Computed values

Within N12, a neutral niobium-site vacancy (site 2 of 4) in Nb6WIr (space group Amm2) (supercell size: 32 atoms) is found to have a DOS within ~0.4 eV of EF of 0.772 states/eV per atom.
Within DFT-r2SCAN, Ru3RhCo3 (space group R3m) (remark: doubtful) is found to have a formation energy from the elements of 0.16 eV atom⁻¹.